Computed values

With scalar-relativistic r2SCAN, we obtain for the K + Pd system (two neutral atoms in free space) (unrestricted formalism, lowest electronic state obtained) an expectation value of S² (1.2 Å apart) of 0.75, an expectation value of S² (1.3 Å apart) of 0.75, an expectation value of S² (1.4 Å apart) of 0.75, an expectation value of S² (1.5 Å apart) of 0.75, an expectation value of S² (1.6 Å apart) of 0.75 and an expectation value of S² (1.8 Å apart) of 0.75.

Calculations on the He + In system (two neutral atoms in free space) (unrestricted formalism, lowest electronic state obtained) with scalar-relativistic r2SCAN yield an expectation value of S² (0.3 Å apart) of 3.75, an expectation value of S² (0.35 Å apart) of 3.75, an expectation value of S² (0.4 Å apart) of 3.75, an expectation value of S² (0.45 Å apart) of 3.75, an expectation value of S² (0.5 Å apart) of 3.75 and an expectation value of S² (0.6 Å apart) of 3.75.

With scalar-relativistic r2SCAN, we obtain for the He + F system (two neutral atoms in free space) (unrestricted formalism, lowest electronic state obtained) an expectation value of S² (0.05 Å apart) of 0.75, an expectation value of S² (0.07 Å apart) of 0.75, an expectation value of S² (0.1 Å apart) of 0.75, an expectation value of S² (0.125 Å apart) of 0.75, an expectation value of S² (0.15 Å apart) of 0.75 and an expectation value of S² (0.2 Å apart) of 0.75.

Calculations on an isolated pair of neutral Mg and Cr atoms (lowest electronic state found, spin-unrestricted) with scalar-relativistic r2SCAN yield an expectation value of S² (0.15 Å apart) of 2.03, an expectation value of S² (0.2 Å apart) of 2.02, an expectation value of S² (0.25 Å apart) of 2.01, an expectation value of S² (0.3 Å apart) of 2.01, an expectation value of S² (0.35 Å apart) of 2.01 and an expectation value of S² (0.4 Å apart) of 2.02.